tetragonal MgNiFeSnSe4 [P4mm] by r²SCAN+rVV10 => magnetic moment per atom 0.02 μB per atom
orthorhombic TiTe5 [Cmcm], spin-unpolarized by r²SCAN+rVV10 => density ρ 5.94 g/cc, atomization energy per atom 3.32 eV per atom, electronic density of states at the Fermi level N(EF) 0.115 per eV per atom